Calculated properties

DFT (r2SCAN) predicts that neutral Ti on the Pt site (Ti_Pt) (site 3 of 3) in Ti4CoPt3Si4 (space group Pm, no. 6) (vs. pure elements, 24 atoms/cell) has an E_f of 1.48 eV. r2SCAN+D3(BJ)-ATM predicts that neutral Cu at an interstitial site (Cu_i) in CdZn5SeTe5 (space group P3m1, no. 156) (vs. pure elements, 36 atoms/cell) has an E_f of 2.54 eV. DFT (LDA) predicts that a neutral Ge-site vacancy (V_Ge) (site 3 of 5) in SnGe11 (space group P31m, no. 157) (36-atom simulation cell, Ge-rich chemical potentials) (remark: doubtful: it includes the strain energy of another functional's geometry) has an E_f of 2.05 eV. hybrid DFT (HSE06) predicts that a neutral In-site vacancy (V_In) (site 4 of 4) in In4GaAs3Sb2 (space group Cm, no. 8) (vs. pure elements, 30 atoms/cell) (remark: doubtful: it includes the strain energy of another functional's geometry) has an E_f of 3.79 eV.